First-principles data

Task: estimate the LDA+U result for MgZnNa4Si2Se8 (Amm2, orthorhombic).
Answer: theoretical VBM–CBM gap 0.97 eV

Q: What does rev-vdW-DF2 give for NbMo2Pt2Al4 (C222) (at 4 GPa)?
A: The theoretical VBM–CBM gap is 0.00 eV.

Q: What does DFT-HSE06 give for La2PdAl (P4/mmm, tetragonal)?
A: The theoretical VBM–CBM gap is 0.00 eV.

Task: estimate the r2SCAN+SOC result for Y5ScRh3Pd3 (Imm2, orthorhombic).
Answer: theoretical VBM–CBM gap 0.00 eV

Task: estimate the HSE12s result for rock salt HgS.
Answer: theoretical VBM–CBM gap 0.00 eV
When HgS (P3121) is measured, the band gap is 2.1 eV (red form).

Task: estimate the DFT-PBEsol result for Cs2CuBrCl6 (I4/mmm) (+4.5% shear strain between [001] and [100]).
Answer: theoretical VBM–CBM gap 0.54 eV

Task: estimate the DFT-r2SCAN result for stannite Cu2CdGeSe4 (I-42m, tetragonal) (under biaxial strain of +1% in the (001) plane) (remark: doubtful: the gap is so narrow that the bands may be crossed or inverted).
Answer: theoretical VBM–CBM gap 0.09 eV
As measured, unstrained Cu2CdGeSe4 (α, stannite type, I-42m) has a band gap of 1.2 eV.

Task: estimate the DFT-HSE06 result for Ge2TeSe6 (C2/m).
Answer: theoretical VBM–CBM gap 0.00 eV